crystal; system; theory; remark; thermochemical threshold energy at 0 K [eV]
gas-phase ion-pair formation e⁻ + ZnMeI → ZnI⁻ + CH3⁺ + e⁻; -; PBE0-D3(BJ)//ωB97X-D3(BJ); not checked against measurements; 10.71
the gas-phase dissociative ionization e⁻ + PHEt → PEt + H⁺ + 2 e⁻; -; r²SCAN-D4//ωB97X-D3(BJ); not checked against measurements; 16.78
gas-phase ion-pair formation e⁻ + MgH(NEtMe) → MgH⁻ + NEtMe⁺ (rearranged) + e⁻; -; CCSD(T)//ωB97X-D3(BJ); not checked against measurements; 7.44
gas-phase DI channel e⁻ + RuOCl → 2e⁻ + RuCl⁺ + O; -; PBE0-D3(BJ)//ωB97X-D3(BJ); "not checked against measurements; a ground state's spin is unsure"; 12.73
gas-phase dissociative ionization e⁻ + ZrCp(NH2) → Zr(NH2)⁺ + Cp + 2 e⁻; -; B2GP-PLYP-D3(BJ)//ωB97X-D3(BJ); not checked against measurements; 10.70
dissociative (e,2e) reaction of gas-phase GeF2Br leading to neutral GeF2 and the Br⁺ ion; -; PBE0-D3(BJ)//ωB97X-D3(BJ); not checked against measurements; 12.98
electron-impact ion-pair formation from gas-phase SiFBrI giving SiBrI⁺ and F⁻; -; CCSD(T)//ωB97X-D3(BJ); not checked against measurements; 10.26
dissociative (e,2e) reaction of gas-phase AlCl2(NH3) leading to neutral AlCl(NH3) and the Cl⁺ ion; -; PBE0-D3(BJ)//ωB97X-D3(BJ); not checked against measurements; 16.77
gas-phase dissociative ionization e⁻ + SiMeCl → SiMe⁺ + Cl + 2 e⁻; -; ωB97M-V//ωB97X-D3(BJ); not checked against measurements; 11.43
gas-phase dissociative electron attachment e⁻ + HfCl4(OMe2) → HfCl4⁻ + Me2O; -; PBE0-D3(BJ)//ωB97X-D3(BJ); not checked against measurements; -0.43
the gas-phase dissociative ionization e⁻ + SnMe3(NHtBu) → SnMe3⁺ + NHtBu + 2 e⁻; -; ωB97M-V//ωB97X-D3(BJ); not checked against measurements; 9.38
electron-impact ion-pair formation from gas-phase ReOF giving ReO⁺ and F⁻; -; ωB97M-V//ωB97X-D3(BJ); "not checked against measurements; a ground state's spin is unsure"; 11.17
production of OH⁻ plus TaO(OH)2 by dissociative attachment of a free electron to vapor-phase TaO(OH)3; -; ωB97M-V//ωB97X-D3(BJ); not checked against measurements; 3.78
gas-phase DI channel e⁻ + MnF3 → 2e⁻ + MnF2⁺ + F; -; ωB97M-V//ωB97X-D3(BJ); not checked against measurements; 14.28
gas-phase dissociative ionization e⁻ + Sn(vinyl)4 → Sn(vinyl)3 + C2H3⁺ + 2 e⁻; -; ωB97M-V//ωB97X-D3(BJ); not checked against measurements; 11.72
gas-phase dissociative electron attachment e⁻ + BMe2Cl → BMe2 + Cl⁻; -; ωB97M-V//ωB97X-D3(BJ); not checked against measurements; 1.84
gas-phase dissociative ionization e⁻ + In(NEtMe)2 → In(NEtMe) + NEtMe⁺ (rearranged) + 2 e⁻; -; PBE0-D3(BJ)//ωB97X-D3(BJ); not checked against measurements; 5.88
the gas-phase dissociative electron attachment e⁻ + AlCl(NHtBu) → AlCl⁻ + NHtBu; -; ωB97M-V//ωB97X-D3(BJ); not checked against measurements; 2.02
the gas-phase dissociative electron attachment e⁻ + SO(OH) → S(OH) + O⁻; -; B2GP-PLYP-D3(BJ)//ωB97X-D3(BJ); not checked against measurements; 3.49
the gas-phase dissociative electron attachment e⁻ + GaH2 → GaH⁻ + H; -; PBE0-D3(BJ)//ωB97X-D3(BJ); not checked against measurements; 1.47
gas-phase dissociative ionization e⁻ + 1-C4H8 → CH3CHCHCH2 + H⁺ + 2 e⁻; parent molecule: 1-butene; PBE0-D3(BJ)//ωB97X-D3(BJ); -; 16.98
the gas-phase dissociative electron attachment e⁻ + GeCl3(OtBu) → GeCl3⁻ + OtBu; -; B2GP-PLYP-D3(BJ)//ωB97X-D3(BJ); not checked against measurements; 0.01
reaction AlH(SiH3)(g) + e⁻ → AlH⁻(g) + SiH3(g); -; ωB97M-V//ωB97X-D3(BJ); not checked against measurements; 1.34
loss of H⁻ from CHBr2 on gas-phase electron attachment to leave neutral CBr2; -; ωB97M-V//ωB97X-D3(BJ); not checked against measurements; 2.96
gas-phase ion-pair formation e⁻ + TiCpBr2 → TiCpBr⁺ + Br⁻ + e⁻; -; r²SCAN-D4//ωB97X-D3(BJ); not checked against measurements; 7.35
electron-impact ion-pair formation from gas-phase OsI3 giving OsI2⁺ and I⁻; -; B2GP-PLYP-D3(BJ)//ωB97X-D3(BJ); not checked against measurements; 7.92
gas-phase dissociative ionization e⁻ + CuCp(CNMe) → Cu(CNMe)⁺ + Cp + 2 e⁻; CNMe: methyl isocyanide; ωB97M-V//ωB97X-D3(BJ); not checked against measurements; 9.07
loss of H⁻ from NHBr on gas-phase electron attachment to leave neutral NBr; -; ωB97M-V//ωB97X-D3(BJ); not checked against measurements; 2.67
PCl⁻ formation by electron attachment to gas-phase PHCl with loss of a neutral hydrogen atom; -; PBE0-D3(BJ)//ωB97X-D3(BJ); not checked against measurements; 1.88
the gas-phase dissociative electron attachment e⁻ + BH2(OH2) → BH(OH2)⁻ (as loosely held pieces) + H; -; B2GP-PLYP-D3(BJ)//ωB97X-D3(BJ); "not checked against measurements; the neutral has a lower form"; 0.04
gas-phase dissociative ionization e⁻ + GaH2(NEtMe) → GaH2 + NEtMe⁺ (rearranged) + 2 e⁻; -; ωB97M-V//ωB97X-D3(BJ); not checked against measurements; 8.55
electron-impact ion-pair formation from gas-phase AsH2(OH) giving AsH(OH)⁺ and H⁻; -; PBE0-D3(BJ)//ωB97X-D3(BJ); not checked against measurements; 10.63